First-principles data

crystal, space group, case, method, remark, result
Sc6ZnS2, P-62m, "0% unlike-species pairs, P-62m ordering", PBEsol, -, calculated band-gap energy 0.00 eV
C7H3F2N, P21/m, 1 GPa, HSE06+D3(BJ), -, calculated band-gap energy 4.29 eV
CoMoAs2, P63/mmc, -, PBEsol, without LO-TO splitting, highest Γ-point phonon frequency 283 cm⁻¹
PbTiO3, Amm2, -, PBEsol, -, hole eff. mass (directional harmonic avg.) 0.456 m_e
LuLa3O, Pm-3m, -, PBEsol, -, polycrystalline transverse sound velocity 2.091 km s⁻¹; Debye characteristic temperature from elastic data 233.5 K
Li2SnTe3, Cm, Cm site ordering, r2SCAN, doubtful, electron effective mass 0.31 m_e
CaPbTl2Se2Br2, R3m, -, MGGAC, -, calculated smallest direct gap 1.966 eV
NbW3Mo, Fmm2, "+3% uniaxial strain along [010], other dimensions held", r2SCAN, doubtful, strain energy per atom 17.96 meV per atom
MgZn3Te4, P-4m2, -, vdW-DF-cx, -, elastic stiffness coefficient c13 36.65 GPa; elastic stiffness coefficient c33 58.37 GPa; elastic stiffness coefficient c44 19.53 GPa; Poisson's ratio (Hill) 0.337; vL (polycrystal) 3.624 km s⁻¹; polycrystalline transverse sound velocity 1.795 km s⁻¹
BaTiSe3, P4mm, -, PBEsol+DMFT, -, largest screened d-shell local moment in the paramagnetic phase 0.010 Bohr magnetons; max. d-shell μ_inst 1.497 Bohr magnetons; quasiparticle mass renormalization 1.051
InSbF6, C2/m, -, r2SCAN, doubtful, electron effective mass 0.59 m_e
KTlInTiCl6, R3, "+2% biaxial strain in the (11-20) plane, other dimensions held", PBEsol, -, calculated band-gap energy 0.00 eV
ScTiPt, P-62m, -, optB86b-vdW, doubtful: it includes the strain energy of another functional's geometry, formation energy -0.86 eV/atom
MnCo5Tl6, Cmmm, biaxially strained by -1% in the (001) plane, r2SCAN, doubtful, strain energy per atom 1.021 meV per atom; mean in-plane stress (negative in compression) -0.894 GPa
ZnNi2Br6, P-31m, -, HSE06, -, calculated band-gap energy 3.48 eV
TiPt2S3Se3, R3, -, rev-vdW-DF2, -, electron effective mass 1.17 m_e